Computed values

compound; theory; binding energy of CO₂ [kJ mol⁻¹]; binding energy of C₂H₂ [kJ mol⁻¹]; Xe binding energy [kJ mol⁻¹]
Cd(pyz)2(NbOF₅) under −0.5% strain; r2SCAN-D4; 44.6; 45.7; 31.1